At the MACE-MPA-0 (machine-learned potential) level, the Mn-Co compound MnCo (space group R-3m) (-2% [11-20] uniaxial strain) shows a volume of 10.6 Å3/atom.